InGaZnO<sub>4</sub> in the amorphous state, O atom (bonded to 2 Ga and 2 Zn at 1.94 to 2.08 Å), defect-free, melt-quenched sample 6 | r²SCAN with semicore states (remark: such values missed their lab check; a learned potential made the glass) | ¹⁷O C_Q -1.89 MHz